Calculated properties

formula	symmetry	case	functional	remark	energy of formation [eV per atom]
La2PbI2	R-3m	2D sheet, 1 layer thick	PET-OMat-S (machine-learned potential)	doubtful: it includes the strain energy of another functional's geometry	-1.2